First-principles data

[r2SCAN + transition-state theory with a kT/h prefactor] near-interface dangling-bond defect on a C atom bonded to three Si atoms, in SiO2 on the polar (0001)/(000-1) surfaces of 4H-SiC, 0.8 Å into the 4H-SiC from interface 2, the C face, (000-1), of 4H-SiC against SiO2, total charge 0, reaction: C-F → bare C + F in a nearby bond (remark: one path at one site in one model; a lower spin state wasn't relaxed; not checked against measurements): common logarithm of the forward rate per second at 125 °C = -44.8, common logarithm of the forward rate per second at 400 °C = -21.0